MoOCl2 adsorbed on Mo(321) by detailed balance with unit sticking on r2SCAN+rVV10//rev-vdW-DF2 (remark: the same calculation in rev-vdW-DF2 missed its lab check on binding energies; some starts fell apart, so it may be short-lived) -> log₁₀ of the desorption rate coefficient in s⁻¹ at 200 °C -50.3, log₁₀ of the desorption rate coefficient in s⁻¹ at 300 °C -38.3, log₁₀ of the desorption rate coefficient in s⁻¹ at 400 °C -29.8